First-principles data

## SiH4 adsorbed on Si(100)-(2×1), with one F on each dimer atom, coverage 0.85 per nm², intact
RPA@PBEsol//r²SCAN+rVV10 results
remark: not checked against measurements
adsorption energy E_ads (negative = exothermic): -0.16 eV